harmonic transition-state theory on rev-vdW-DF2 predicts that the reaction CH₃N(CH₃)CHC(CH₂)O* + O* → CH₃N(CH₂)CHC(CH₂)O* + OH* on the Cu(111) surface (remark: this method missed its lab check on barriers) has a log10 of the forward rate constant in s⁻¹ (200 °C, per site at unit coverages) of 8.8, a log10 of the forward rate constant in s⁻¹ (300 °C, per site at unit coverages) of 9.6, a log10 of the forward rate constant in s⁻¹ (400 °C, per site at unit coverages) of 10.2 and a log10 of the backward rate constant in s⁻¹ (300 °C, per site at unit coverages) of 8.6.
r²SCAN predicts that a Zn atom (bonded to 4 O; 3.46 Å from the defect) at an O vacancy holding one H (charge +1; as H on metal; the missing O was bonded to 2 In and 2 Zn; nearest metals Zn at 1.8 Å, In at 2.2 Å, In at 2.4 Å, Zn at 2.6 Å and Zn at 3.0 Å) in amorphous InZnO_x (In/Zn = 1/3) (remark: not checked against measurements; a learned potential made the glass; without the cell's charged background, about 0.2 eV higher per unit of positive charge; with the core hole its sign may differ) has an initial-state Zn 1s binding-energy shift (relative to its element's mean in the defect-free film) of 0.02 eV and an initial-state Zn 1s binding-energy shift (relative to the same atom without the defect) of -0.03 eV.
LAK on r2SCAN geometries predicts that a Zn atom (bonded to 4 O; 3.49 Å from the defect) at interstitial H (charge -1; as a hydroxyl; nearest metals Ga at 2.2 Å, In at 2.5 Å, Zn at 2.6 Å, Ga at 2.7 Å and Ga at 2.8 Å) in InGaZnO₄ quenched into the amorphous state at 3 K ps⁻¹ (remark: such values missed their lab check; a learned potential made the glass; it may ionize in a larger cell; metals trap two of the electrons, and in HSE06 such forms are almost never as stable as charge +1; includes a lasting rearrangement of the glass; the sign means little, as η is near 1) has a quadrupole coupling C_Q of ⁶⁷Zn of 31.1 MHz.
LC-ωPBE-D3(BJ)/SMD//B3LYP-D4 predicts that the cleavage of the Si–Sn bond by aqueous F⁻ in the Si(OH)₃-SnH₃ cluster model of SiGeSn (3 further explicit waters, etchant at 1 mol/L, associative path) (remark: this method missed its lab check; in ωB97M-V/SMD it lies below a neighboring minimum, so is no barrier from that side) has a Gibbs energy of the second transition state relative to the separated reactants (Si-Sn breaks, 25 °C) of 36.5 kJ/mol.
transition-state theory on rev-vdW-DF2//r2SCAN+rVV10 gives the reaction Mo(CO)6 → Mo(CO)5* + CO on amorphous Si3N4 with 4.3 NH2 and 4.3 NH per nm² (1.16 nm² cell, gas at 10 Pa) (remark: this method missed its lab check on sticking probabilities; its edge-sharing tetrahedra may be unusually reactive; one patch of a glass that a learned potential made; the slab has a lower form) a log10 of the net rate per site in s⁻¹, ignoring competing reactions (150 °C) of -9.0, a log10 of the net rate per site in s⁻¹, ignoring competing reactions (250 °C) of -7.4, a log10 of the net rate per site in s⁻¹, ignoring competing reactions (350 °C) of -6.2 and a log10 of the net rate per site in s⁻¹, ignoring competing reactions (450 °C) of -5.4.
binary-encounter-Bethe (BEB) theory on Hartree-Fock orbitals with an ωB97M-V threshold gives gaseous SiMe3(NCO) (name: (isocyanato)trimethylsilane) (remark: not checked against measurements) a total electron-impact ionization cross section at 12 eV of 0.354 Å², a total electron-impact ionization cross section at 15 eV of 1.28 Å², a total electron-impact ionization cross section at 20 eV of 4.55 Å², a total electron-impact ionization cross section at 30 eV of 9.73 Å², a total electron-impact ionization cross section at 50 eV of 14.3 Å² and a total electron-impact ionization cross section at 70 eV of 15.4 Å².
r²SCAN gives magnesium-doped ZnO, hexagonal BN-like polymorph with planarity enforced, 33.3% cation-site doping (clamped to the wurtzite phase's (0001) plane at -3% biaxial strain, one quasi-random Zn32Mg16O48 cell) (remark: not checked against measurements) an energy relative to the wurtzite film of 349.6 meV per formula unit.
r2SCAN ΔSCF on r2SCAN+rVV10 geometries gives an O atom (bonded to C and Hf) of intact adsorbed Hf(OMe)4 on hydroxyl-terminated α-Al₂O₃(0001) at a bridging OH coverage of 15.3 nm⁻² (coverage 0.73 per nm²) (remark: not checked against measurements) a core-level O 1s binding-energy shift (relative to O bonded to C and Hf in gaseous Hf(OMe)4) of -2.39 eV, an initial-state part of the O 1s shift (relative to O bonded to C and Hf in gaseous Hf(OMe)4) of -1.59 eV and a final-state (screening) part of the O 1s shift (relative to O bonded to C and Hf in gaseous Hf(OMe)4) of -0.80 eV.
r2SCAN+rVV10 gives BF3 adsorbed on amorphous SiO2 with 4.1 OH per nm² (coverage 0.69 per nm², intact) (remark: this method missed its lab check; one small patch, and a learned potential made the glass; the surface is metastable, as it has a lower form; at best metastable, as a reacted form is lower in r2SCAN+rVV10) an adsorption energy (negative if bound) of -0.85 eV.
optB88-vdW//rev-vdW-DF2 predicts that the reaction Ir(cod)Cp(g) + 13 HCOOH(g) → Ir(s) + 26 CO(g) + 43/2 H2(g) (cod: 1,5-cyclooctadiene) (remark: this method missed its lab check, putting depositions too far uphill) has an electronic reaction energy of 29.32 eV, a reaction free energy with each gas at 1 bar (200 °C) of 1.28 eV, a reaction free energy with each gas at 1 bar (300 °C) of -3.39 eV and a reaction free energy with each gas at 1 bar (400 °C) of -8.10 eV.
harmonic transition-state theory on rev-vdW-DF2 gives the reaction Ni(CH2CHCH2)(Cp)* + H* → Ni(CH2CHCH2)* + CpH* on Al/Ni-terminated NiAl(110) (remark: this method missed its lab check on barriers; the path may rise further; only an estimate, as no saddle converged) a log10 of the forward rate constant in s⁻¹ (200 °C, per site at unit coverages) of -6.3, a log10 of the forward rate constant in s⁻¹ (300 °C, per site at unit coverages) of -3.0, a log10 of the forward rate constant in s⁻¹ (400 °C, per site at unit coverages) of -0.8 and a log10 of the backward rate constant in s⁻¹ (300 °C, per site at unit coverages) of -6.3.
DD-r2SCAN predicts that a tantalum substitutional on hafnium in m-HfO₂ (net spin 0 μB at charge +1 and 1 μB at charge 0) has a mass-weighted displacement ΔQ between the charge states (+1/0) of 1.39 amu^½ Å and a largest displacement of an atom between the charge states (+1/0) of 0.10 Å.
r2SCAN+rVV10 gives the reaction MoCl5 → MoCl4* + Cl* (dissociative adsorption) on bare TiN film surface, (100) orientation (1.16 nm² cell) (remark: its electronic state is in doubt) a Bader charge of the reacting Ti atom at the transition state of 1.79 e, a Bader charge of the reacting Mo atom at the transition state of 1.38 e and a Bader charge of the reacting Cl atom at the transition state of -0.67 e.
r2SCAN+rVV10 predicts that the etch step (*Si)GeCl3 + *Si-Cl → *Si-*Si + GeCl4(g), where the two that stay were already bonded before the step (GeCl4 leaving, with a neighbour's Cl; once the site has reacted with 2 Cl2; Ge in place of the reacting Si atom) on silicon (100)-(2×1) with a single chlorine on each dimer atom (1.18 nm² cell) (remark: not checked against measurements; includes the strain of a crowded layer) has a reaction energy (to the separated products, at the best site found) of -0.23 eV and a reaction energy (to the adsorbed products, before desorption) of -0.31 eV.
r2SCAN with HSE06 band edges gives an antimony substitutional on zirconium in ZrO₂ [Pca2₁, orthorhombic] (in the growth that favours it most, with chemical potentials relative to the elements of -0.57 eV for Sb and -7.27 eV for Zr) (remark: not checked against measurements) a formation energy with Fermi level at valence band top (charge +1) of -2.14 eV, a formation energy with Fermi level at valence band top (charge 0) of 1.33 eV, a formation energy with Fermi level at valence band top (charge -1) of 4.27 eV and a formation energy with Fermi level in mid gap of 0.61 eV.
RPBE//rev-vdW-DF2 predicts that the reaction 3 Al3Ti(s) + AlH3(N(CH3)3)(g) → AlN(s) + 3 TiC(s) + 9 Al(s) + 6 H2(g) (remark: this method missed its lab check, putting depositions too far uphill) has an electronic reaction energy of -1.25 eV, a reaction free energy with each gas at 1 bar (200 °C) of -5.11 eV, a reaction free energy with each gas at 1 bar (300 °C) of -5.69 eV and a reaction free energy with each gas at 1 bar (400 °C) of -6.28 eV.
HSE06 on r2SCAN geometries predicts that an O atom (bonded to 2 In and 2 Zn; 2.82 Å from the defect) at an O vacancy (charge +2; the missing O was bonded to 1 In and 2 Ga; nearest metals Ga at 2.0 Å, In at 2.1 Å, Ga at 2.3 Å, Zn at 2.7 Å and In at 3.4 Å) in a-InGaZnO (In:Ga:Zn = 3:1:1) (remark: such values missed their lab check; a learned potential made the glass; the sign means little, as η is near 1) has a quadrupole coupling C_Q of ¹⁷O of 3.25 MHz.
r2SCAN+rVV10 gives O-deficient monoclinic Hf₀.₂₅Zr₀.₇₅O₂ (P21/c) with 1.56% of O sites vacant and uncompensated (stress-free, one quasi-random Zr24Hf8O63 cell) an effective coordination number of Hf of 6.8, a mean bond length of Hf of 2.130 Å, an effective coordination number of Zr of 6.6, a mean bond length of Zr of 2.139 Å, an effective coordination number of O of 3.4 and a mean bond length of O of 2.137 Å.
r²SCAN gives a copper substitutional on molybdenum in MoN [Pnma, orthorhombic] (remark: not checked against measurements; the perfect host can distort, which makes this less sure) a solution energy (against bulk Cu and bulk Mo) of 2.05 eV.
RPBE ΔSCF on r2SCAN+rVV10 geometries gives a surface Al atom (bonded to 9 Al, and to Cl and Mo of the adsorbate; 0.1 Å above the adsorbate-free surface's top heavy atom) beside the adsorbed product of the step MoOCl4 → MoOCl3* + Cl* on bare (111)-oriented aluminum surface (coverage 0.91 per nm²) (remark: its lab check passed, but had no case like this; the product may have lower forms) a core-level Al 2p3/2 binding energy (from the Fermi level, calibrated to one measured line) of 72.85 eV and a core-level Al 2p3/2 binding-energy shift (relative to the substrate's own line) of 0.21 eV.
HSE06-D3(BJ)//r2SCAN+rVV10 gives the reaction SnCl4(g) → SnCl3* + Cl* (dissociative adsorption; SnCl3 goes to the Ge atom and Cl to the Si atom) at the two atoms of one dimer (bare Si and bare Ge) on otherwise H-saturated Si(001)(2×1) (2.36 nm² cell) (remark: not checked against measurements) a reaction energy (from the separated reactants to the product) of -3.43 eV.
PBEsol (partly with r2SCAN force constants) + T-matrix and Boltzmann transport predicts that I on P's site in zinc-blende InP [F-43m] (charge +2, no free-carrier scattering, 1e20 defects/cm³) (remark: the same calculation in r2SCAN missed its lab check on dopants that give free carriers) has a lattice thermal conductivity at 300 K (with only the defect's mass change) of 27.3 W/(m K).
PBEsol gives Rh self-diffusion along the coincidence interface of Rh(111) with O-terminated α-quartz SiO2(0001) (matched at 13:4 surface cells, rotated by 13.9°, SiO2 strained by -1.5% and -1.5%) (remark: the same calculation in r2SCAN missed its lab check; an idealized interface; metastable, as the host can rebuild around the defect) an activation energy in the easiest direction minus the bulk's of -1.64 eV.
HSE06 on r2SCAN geometries predicts that an O atom (neighbours Ga at 1.88 Å (which has 5 O), In at 2.03 Å (5 O), In at 2.15 Å (6 O); 2.77 Å from the defect) at interstitial H (charge -1; as H on metal; nearest metals Zn at 1.8 Å, In at 1.8 Å, In at 2.8 Å, Ga at 2.9 Å and In at 3.0 Å) in amorphous In-Ga-Zn oxide (In:Ga:Zn = 4:1:1) (remark: such values missed their lab check; a learned potential made the glass; usually not the lowest form at this charge) has a quadrupole coupling C_Q of ¹⁷O of 5.72 MHz and a field-gradient asymmetry η of 0.37.